crystal	symmetry	system	method	remark	surface energy [J/m2]	experimental value
monoclinic ZnSnAsP(010) surface	Cc	film thickness 12.2 Å	r2SCAN+rVV10	-	0.86	-
orthorhombic HfZrNbN₃(010) surface	Imm2	film thickness 4.5 Å	PET-OMat-S (machine-learned potential)	-	1.17	-
CsCl-type rubidium bromide(110) surface	-	film thickness 17.3 Å	PBE+D3	doubtful: it includes the strain energy of another functional's geometry	0.30	-
orthorhombic Sc₂AlN₃(001) surface	Immm	film thickness 4.6 Å	SevenNet-l3i5 (machine-learned potential)	-	2.37	-
orthorhombic zirconia(010) surface	Pnma	film thickness 6.0 Å	PBEsol	-	0.51	ZrO2 (phase not stated): mean surface energy = 0.6 J/m²
orthorhombic ordered RuP₀.₅As₀.₅(010) surface	Pmc2₁	film thickness 19.4 Å	SevenNet-l3i5 (machine-learned potential)	-	1.57	-
InGaP2	Pmn21	(100) surface, 4.0 Å film	PBEsol	-	0.61	-
orthorhombic WCuAl₄(110) surface	Cmme	film thickness 4.5 Å	PBEsol	-	1.55	-